First-principles data

formula; system; theory; remark; lg(k_rev/s⁻¹), T = 250 °C
pristine W(110); reaction Si(nBu)(OH)3 → Si(nBu)(OH)2* + OH* (Si(nBu)(OH)3 = butyltrihydroxysilane), 10 Pa gas pressure, 1.13 nm² cell; transition-state theory on rev-vdW-DF2//r²SCAN+rVV10; this method missed its lab check on sticking probabilities; 6.1